According to PBE, trigonal ordered W₀.₅Mo₀.₅N (P3̄m1, trigonal) (-1% biaxial strain parallel to (101̄0)) has an average DOS within approximately ±0.2 eV of the Fermi level of 0.425 states/eV per atom and a Fermi-surface average of vF of 7.501 10⁵ m/s. At the r2SCAN level, hexagonal WMoSe₂Te₂ (P6̄m2, hexagonal) shows a conduction-band effective mass of 0.47 m_e. At the PBEsol level, B2 KBr (at the lattice parameters of TlBr) shows a calculated energy band gap of 4.01 eV. Experiment gives unstrained KBr (Fm-3m) a band gap of 7.5 eV. At the Stillinger-Weber (force field) level, Zn8S7Se (P3m1) (at 5 GPa) shows a cell volume per atom of 19.3 Å^3/atom.